Compound & Space group & Case & Functional & Remark & Result \\
\hline
O$_{2}$SnZn & No. 6 & - & PBEsol & without LO-TO splitting & top zone-centre optical mode 493 cm^-1 \\
ordered MgS$_{0.5}$Se$_{0.5}$ & No. 160 & - & PBE+D3(BJ) & - & atomic volume 24.0 Å³ per atom \\
HfZr2NbO8 & P-4m2 & +1.5% biaxial strain in the (001) plane & r2SCAN & doubtful: the average over energy may be far from the value at the Fermi level itself, and can even change the other way & electronic density of states near the Fermi level (within about 0.4 eV) 0.246 states/eV per atom \\
Li$_{2}$NbO$_{6}$Ta & No. 83 & - & SevenNet-l3i5 (machine-learned potential) & - & atomic volume 11.7 Å³ per atom \\